Simulation summary

When tetragonal ZrScInAl (I4/mmm, #139) is calculated with DFT-PBEsol, the electronic density of states near the Fermi level (within about 0.2 eV) is 0.849 states/eV per atom.

We ran RPA@r2SCAN on monoclinic Al2SSe2 (Cc, #9) and found that its E_f is -1.19 eV/atom.